DFT results

r²SCAN predicts that SnS in P63/mmc has a mean density of states in a window of roughly ±0.2 eV centred on E_F of 0.156 states/eV per atom and a mean Fermi velocity ⟨v_F⟩ of 5.836 10⁵ m/s. RPBE gives Au4Cu in R-3m (on the lattice of Au4Ag) a mean density of states in a window of roughly ±0.2 eV centred on E_F of 0.302 states/eV per atom. GGA-PBEsol gives K2ZrWO6 in P4/mmm (+3% shear strain between [110] and [001]) a mean density of states in a window of roughly ±0.2 eV centred on E_F of 0.097 states/eV per atom, an energy difference ΔE with respect to the unstrained lattice of 2.808 meV atom⁻¹ and a shear stress of 2.270 GPa. r²SCAN+rVV10 gives MoVS2Te2 in P-6m2 (in the WMoS2Te2 lattice) a mean density of states in a window of roughly ±0.2 eV centred on E_F of 0.386 states/eV per atom, a spin polarization ratio near the Fermi energy of 11.42 % and a maximum local spin moment of 1.240 Bohr magnetons. RPBE gives AlPtMo6 in Pm-3 (remark: doubtful) a mean density of states in a window of roughly ±0.2 eV centred on E_F of 0.631 states/eV per atom. LDA predicts that Ru4Ni3 in C2/m has a mean density of states in a window of roughly ±0.2 eV centred on E_F of 1.127 states/eV per atom. LDA gives Cs in Im-3m a mean density of states in a window of roughly ±0.2 eV centred on E_F of 1.182 states/eV per atom, a mean Fermi velocity ⟨v_F⟩ of 5.627 10⁵ m/s, a G_H of 0.81 GPa, an E_VRH of 2.17 GPa, a single-crystal elastic constant C11 of 2.46 GPa and a single-crystal elastic constant C12 of 2.00 GPa. As measured, Cs (Im-3m) has a shear modulus of 0.65 GPa (bcc), a Young's modulus of 1.69 GPa (bcc), a C11 of 2.47 GPa (bcc) and a C12 of 2.06 GPa (cubic, single crystal, 78 K). GGA-PBE gives a sheet of GaAs (remark: doubtful) a mean density of states in a window of roughly ±0.2 eV centred on E_F of 0.107 states/eV per atom. LDA predicts that Al2Se2Te in R3m has a mean density of states in a window of roughly ±0.2 eV centred on E_F of 0.207 states/eV per atom. GGA-PBEsol gives CGeSi6 in P3m1 a mean density of states in a window of roughly ±0.2 eV centred on E_F of 0.101 states/eV per atom. rSCAN gives SnAg in P3m1 (remark: doubtful) a mean density of states in a window of roughly ±0.2 eV centred on E_F of 0.412 states/eV per atom and a mean Fermi velocity ⟨v_F⟩ of 9.468 10⁵ m/s. rev-vdW-DF2 predicts that SnReSe4 in P-6m2 (+2.4% shear strain between [11-20] and [1-100]) has a mean density of states in a window of roughly ±0.2 eV centred on E_F of 0.563 states/eV per atom, an energy difference ΔE with respect to the unstrained lattice of 0.720 meV atom⁻¹ and a shear stress of 0.464 GPa.